DFT results

AM05 gives trigonal In₃Pd₂Y₃ (P31m) a DOS near E_F (about ±0.4 eV) of 0.602 states/eV per atom.
BEEF-vdW predicts that an Ag_Pt center in tetragonal Al₂Cu₂PtRhTi₂ (P4̄m2) (substituted fraction x = 1/4) has a DOS near E_F (about ±0.4 eV) of 0.547 states/eV per atom.
PBEsol gives a Te_Bi center (next to 3 Al and 1 Ga) in rhombohedral AlBi₂Ga (R3m) (substituted fraction x = 1/14) a DOS near E_F (about ±0.4 eV) of 0.137 states/eV per atom.
MS-PBEl predicts that NiPtLi12 (P2/m) has a DOS near E_F (about ±0.4 eV) of 0.398 states/eV per atom.